At the r2SCAN+rVV10 level, the clean (110) surface of rutile-phase SnO2 following HBr adsorption to a coverage of 4.7 molecules/nm² (surface unit cell of 1.29 nm²) (remark: sensitive to the slab's thickness) shows a q_Sn from Bader analysis before modification, averaged over surface Sn that will bond to 1 added Br of 2.53 e, a mean QTAIM (Bader) atomic charge of surface Sn in the modified surface, 1 added Br attached of 2.48 e, a d_bb(Sn–O), mean over intact back bonds, before modification, surface Sn bonded to 1 added Br of 2.035 angstrom and a d_bb(Sn–O), mean over intact back bonds, after modification, surface Sn bonded to 1 added Br of 2.072 angstrom. According to r2SCAN, a Ga atom (bonded to 4 O at 1.82 to 1.89 Å) in amorphous In-Ga-O with In:Ga = 2:1 (pristine, quenched model 7) (remark: such values missed their lab check; a learned potential made the glass) has a ⁷¹Ga C_Q of 14.3 MHz and an EFG asymmetry parameter η of 0.86. According to rev-vdW-DF2//r2SCAN+rVV10, the reaction C2H5* + H* → C2H6(g) (recombinative desorption) at the two atoms of one dimer (Ga-C2H5 and P-H) on GaP(001)-(2×4) with mixed dimers and no other adsorbates (2.36 nm² surface cell) (remark: not checked against measurements; the surface rearranged as it relaxed) has a ΔE_rxn (to separated products) of 0.11 eV, a reaction energy with the products still adsorbed of -0.06 eV and an energy change on desorption of the product molecule (adsorbed → gas) of 0.17 eV. At the r2SCAN level, H interstitial in amorphous In-Sb-O (In:Sb = 5:1) (q = -1, hydroxyl site: O coordinated by In (2.16 Å), In (2.20 Å), Sb (2.45 Å), next O 1.61 Å away from H) (remark: a learned potential made the glass; this method's wavenumbers just missed their lab check) shows an ω(O-H), harmonic stretch of 3029 1/cm, an O–H bond distance of 0.998 angstrom and a net atomic charge of H from Bader analysis of 0.61 e. At the HSE06 on r2SCAN geometries level, an In atom (bonded to 5 O; 2.53 Å from the defect) at an O vacancy (charge +2; the missing O was bonded to 2 Ga and 1 Zn; nearest metals Zn at 2.2 Å, In at 2.5 Å, Ga at 2.7 Å, Ga at 3.0 Å and Zn at 3.2 Å) in amorphous multicomponent oxide with In, Ga and Zn cations in a mole ratio of 2:3:1 (remark: such values missed their lab check, which had only other elements; a learned potential made the glass; the sign means little, as η is near 1) shows a quadrupole coupling constant C_Q of ¹¹⁵In of -276 MHz. At the PBE0-D4//rev-vdW-DF2 level, gaseous HfC14H28O5 in the saturated vapor over solid Hf2(acac)2(OiPr)6 (molecular crystal, space group P-1, 1 formula unit per primitive cell, hypothetical packing copied from the Zr analogue) (remark: the same calculation in rev-vdW-DF2 missed its lab check on differences between like compounds; melting and decomposition are ignored; this method overstates metal-organics' vapor pressures, on average over tenfold) shows a y_i at T_sat(1 Torr) of 3.1e-05. At the HSE06 level, P42/nmc tetragonal ZrO2:(Al,Cl), Al on 3.12% of cation sites, Cl on 1.56% of anion sites (σ = 0, single SQS configuration, Zr31AlO63Cl) (remark: not checked against measurements) shows a theoretical band-gap energy (counting any defect levels) of 5.6 eV. At the harmonic transition-state theory on optB88-vdW//rev-vdW-DF2 level, the reaction Mo(N(CH3)2)4* → Mo(CH3NCH2)(N(CH3)2)3* + H* on Si-terminated tetragonal MoSi2(112) precovered with 3.6 N(CH3)2 per nm² (1.65 nm² surface supercell) (remark: the same calculation in rev-vdW-DF2 missed its lab check on clean surfaces' barriers; may be too fast, as any rise to the separated fragments isn't counted) shows a log10 of the forward rate coefficient in s⁻¹ at 200 °C of 3.2, a log10 of the forward rate coefficient in s⁻¹ at 300 °C of 4.9, a log10 of the forward rate coefficient in s⁻¹ at 400 °C of 6.0 and a log10 of the reactive sticking probability at 300 °C, assuming no blocking by the layer of -5.6.